BaPtInSn₂ (space group #44); r2SCAN; E_f: -0.73 eV atom⁻¹
Zn₄S₂SeTe (space group #6), uniaxial strain ∥ [100]: +0.8%; PBEsol (remark: doubtful); static dielectric constant ε0: 10.1
CdHgZn4Se2Te4 (space group C2); LDA (remark: doubtful: the gap is so narrow that the bands may be inverted); hole effective mass (harmonic mean over directions): 0.079 m_e
Ba2MgAl2As4 (space group C2/m); PET-OMAD-S (machine-learned potential); arithmetic mean of the Voigt and Reuss shear moduli: 25.14 GPa; E_VRH: 63.67 GPa; ν (Hill average): 0.266; vL (polycrystal): 4.040 km/s; polycrystalline transverse sound velocity: 2.280 km/s; Debye temperature from elastic wave velocities: 258.6 K